{"compound": "Ga3NiRh2Zr3", "space_group": "P-62m", "method": "PBEsol", "density of states within about 0.2 eV of the Fermi level [states/eV per atom]": 0.541, "shear modulus (Hill average) [GPa]": 69.59, "Young's modulus (Hill average) [GPa]": 182.8, "elastic constant C11 [GPa]": 256.4, "elastic constant C12 [GPa]": 106.3, "elastic constant C13 [GPa]": 136.6}
{"compound": "ScY4S4 (101)", "space_group": "I4/m", "system": "film 9.1 angstroms in thickness", "method": "HISS", "remark": "doubtful: it includes the strain energy of another functional's geometry", "surface energy [J/m2]": 1.11}